Simulation summary

At the PET-OMAD-S (machine-learned potential) level, Ta replacing Nb (Ta_Nb) in orthorhombic niobium platinum silicide (NbPtSi) [#62] (substituted fraction x = 1/8) shows a substitution energy E_sub of 0.27 eV. According to HSE06 hybrid DFT, the (001) surface of AgAl6 [I4/mmm] (13.7 Å film) (remark: doubtful) has an electron work function of 4.32 eV. According to HISS, AlSnO3 [P-31m] has a calculated band gap E_g of 4.28 eV. At the r2SCAN meta-GGA level, tetragonal intermetallic SrZrPt₂(110) [#123] (t_film = 4.8 Å) shows an average nearest-neighbor distance of 2.760 Å, a slab thickness between the outermost nuclei of 2.893 Å and a smallest interatomic separation of 2.586 Å. At the r2SCAN meta-GGA level, perovskite SrIrO₃(001) [#62] (t_film = 8.3 Å) shows an average nearest-neighbor distance of 2.023 Å, a slab thickness between the outermost nuclei of 8.073 Å and a smallest interatomic separation of 1.780 Å. At the MACE-MPA-0 (machine-learned potential) level, O replacing N (O_N) in tetragonal Hf₄TiCN₄ [#87] (substituted fraction x = 1/16) shows a substitution energy E_sub of -1.44 eV. At the HSE12s level, Ti replacing vanadium (Ti_V) in orthorhombic gallium vanadium oxide (GaVO₄) [#63] (substituted fraction x = 1/6) shows a calculated widest band gap in the vicinity of the Fermi level of 3.891 eV, a calculated electronic gap between occupied and empty levels of 0.342 eV, a total magnetic moment per cell of 1 μB and a maximum site-projected spin moment of 0.434 μB. At the DFT (PBEsol) level, the neutral H interstitial (Hᵢ) in tetragonal intermetallic TiV₂Cr [#123] (32-atom simulation cell, with respect to the elemental phases) shows a formation enthalpy of -0.71 eV.